Calculated properties

With DFT-r2SCAN, we obtain for VIr7 [Fm-3m] a formation energy of -0.26 eV per atom.
Calculations on C20H13Cl2N3 [P-1] with r2SCAN+rVV10 yield a formation energy of 0.01 eV per atom.
With DFT-r2SCAN, we obtain for BaYIn [P4/nmm] a formation energy of -0.43 eV per atom.
Calculations on RbNp2Cl8 [P-1] with r2SCAN+U yield a formation energy of -2.25 eV per atom.